Simulation summary

compound, symmetry, case, observed, functional, result
15R-ZnS, R3m, "(11-20) surface, 5.8 Å film", ZnS (phase not stated): ionisation energy = 7.5 eV, LDA, ionization potential 6.24 eV
ordered Hf0.5Zr0.5O2, "I4_1/a, #88", "neutral interstitial zirconium, 24-atom cell, from the pure elements", -, GGA-PBEsol, formation energy 2.92 eV
Cs3Bi2AsF18, "P-3, #147", -, -, PET-MAD-S 1.6 (machine-learned potential), volume 18.4 Å³/atom
PtZnSn2, P-3m1, "(10-10) surface, 3.8 Å film", -, GGA-PBEsol, work function 4.33 eV